Calculated properties

NiPt [R-3m], (10-10) surface plane, 6.2 Å thin film / DFT-PBEsol (remark: doubtful: it includes the strain energy of another functional's geometry) / surface energy: 2.56 J/m²
Ga2Al2As3Sb [R3m], (11-20) surface, 8.3 Å film / PET-OMat-S (machine-learned potential) / surface energy: 0.53 J/m²
ordered Sn0.5Si0.5O2 [Cmmm], (010) surface plane, 16.1 Å thin film / DFT-PBEsol / surface energy: 1.29 J/m²
AgInTe2 [I-42d], (110) surface plane, 4.5 Å thin film / DFT-r2SCAN / surface energy: 0.26 J/m²